Computed values

MACE-MPA-0+D3(BJ) (machine-learned potential) gives In₃GaPAs₃ [P3m1] (+1.5% biaxial strain in the (0001) plane, other dimensions held) an energy relative to the unstrained cell of 5.200 meV/atom and a mean in-plane stress, positive in tension of 2.017 GPa.
HSE06+D3(BJ) gives CdIn2S4 [R3m] (on the lattice of ZnIn2S4) a computed band gap of 0.53 eV. In the lab, unstrained CdIn2S4 (Fd-3m) shows a band gap of 2.28 eV (300 K, indirect, absorption).
HSE12s gives double perovskite Ba₂ZnMoO₆ a computed smallest direct gap of 4.008 eV.
BEEF-vdW predicts that TaGeSe2 [P63/mmc] has a volume of 22.8 Å³ per atom.
BEEF-vdW gives Cd₂PtO₄ [Cmmm] an elastic Debye temperature of 310.6 K.
PBEsol+SOC predicts that IrC4N2H4Br2 [Cmmm] (remark: doubtful: a missing or small moment may come from starting with too little spin, or none) has a density of states within about 0.4 eV of the Fermi level of 0.235 states/eV per atom.
DFT (PBEsol) gives GaInO3 [P2/m] (remark: doubtful) a hole mass (harmonic mean over directions) of 1.861 m_e.
rVV10 predicts that Ge2H12B2N2 [P21/c] (at 1 GPa) has a mean electron effective mass of 0.63 electron masses.
DFT (PBEsol) gives Ag₃ZrSe₄ [Fmm2] a density of states within about 0.4 eV of the Fermi level of 0.631 states/eV per atom.
DFT (PBEsol) gives TaNb4Ru5 [P2/m] (at 2.5 GPa) a density of states within about 0.2 eV of the Fermi level of 0.660 states/eV per atom.
RPA@PBEsol gives TaNbPtCo₃ [R3m] (remark: doubtful: it includes the strain energy of another functional's geometry) a formation energy of -0.23 eV per atom.
r²SCAN+SOC gives UAs [P63/mmc] (started as NiAs type) (remark: doubtful: it includes the strain energy of another functional's geometry) an energy relative to the Pm-3m structure of 74.85 meV/atom.
MACE-MPA-0 (machine-learned potential) gives Al₄Ta₃NbO₁₆ [C2] (remark: without LO-TO splitting) a highest zone-center phonon frequency of 847 cm⁻¹.
DFT-LDA gives TaNb5C6 [R32] a computed band gap of 0.00 eV.
r²SCAN+D3(BJ) gives C₆H₁₁NSe₅ [P1] a volume of 12.7 Å³ per atom.
DFT-LDA gives ZnZr [Pm3̄m] a density of states within about 0.2 eV of the Fermi level of 0.302 states/eV per atom and a mean Fermi velocity of 3.254 10⁵ m/s.
rVV10 predicts that CBr4N2S3 [Pna21] (at 2 GPa) has a lowest optical phonon at the zone centre (negative if imaginary) of 36.73 cm⁻¹.
B1WC gives FrKNaSb [P3̄m1] (on the lattice of FrRbNaSb) a computed band gap of 0.92 eV.
r2SCAN meta-GGA predicts that La₂InO₂ [I4/mmm] (-1.6% biaxial strain in the (001) plane) has a computed band gap of 0.00 eV.
HSE06 hybrid DFT predicts that Co4NiPt4Cu [Cm] (at 4.5 GPa) has a density of states within about 0.2 eV of the Fermi level of 0.339 states/eV per atom, a spin polarisation near the Fermi level of -21.62 % and a largest spin moment on one atom of 2.292 μB.
r²SCANh predicts that Bi2Pb2O7 [Fd-3m] has a computed smallest direct gap of 3.121 eV.
DFT (PBEsol) gives Fe₃Au₅ [Cmmm] a net magnetic moment of 1.11 μB per atom.
MACE-MPA-0 (machine-learned potential) gives NaSeO₄ [P1̄] a volume of 15.2 Å³ per atom.
MACE-MPA-0 (machine-learned potential) gives MgPbSnS₃ [P3m1] a volume of 23.4 Å³ per atom.
r²SCAN+D3(BJ) predicts that C₂H₆Ca [P2₁/c] has a mean distance from the Ca site to its 2 nearest neighbours of 2.428 Å.
DFT (PBEsol) predicts that Fe2Pd3Pt2Ni [Amm2] (-1.5% uniaxial strain along [010]) has a volume of 13.4 Å³ per atom.
Stillinger-Weber (force field) gives CdZn₅S₄Te₂ [R3] a shear modulus (Hill average) of 35.83 GPa, a Young's modulus (Hill average) of 94.11 GPa, an elastic constant C11 of 144.1 GPa, an elastic constant C12 of 69.00 GPa, an elastic constant C13 of 51.71 GPa and an elastic constant C33 of 127.7 GPa.
HSE06 hybrid DFT gives La₂ZrSn₂ [Immm] a density of states within about 0.2 eV of the Fermi level of 0.573 states/eV per atom, a shear modulus (Hill average) of 40.62 GPa, a Young's modulus (Hill average) of 101.1 GPa, a Poisson's ratio (Hill average) of 0.245, a longitudinal speed of sound in a polycrystal of 4.257 km/s and a transverse speed of sound in a polycrystal of 2.474 km/s.
DFT (PBEsol) gives NbV₅ [Cmmm] a volume of 13.8 Å³ per atom.
SevenNet-l3i5 (machine-learned potential) predicts that V2MoGe2 [P4/mbm] (+1% biaxial strain in the (110) plane) (remark: doubtful: it relaxed to a cell whose proportions differ from the given one's by over 8%) has a volume of 14.9 Å³ per atom.
HSE06 hybrid DFT predicts that FePt3 [I4/mmm] (+0.75% biaxial strain in the (001) plane) (remark: doubtful) has an energy relative to the unstrained cell of 1.351 meV/atom and a mean in-plane stress, positive in tension of 2.010 GPa.
BEEF-vdW predicts that SnV₄CGe₄ [I4̄m2] has a density of states within about 0.2 eV of the Fermi level of 0.875 states/eV per atom, a spin polarisation near the Fermi level of 31.75 % and a largest spin moment on one atom of 1.642 μB.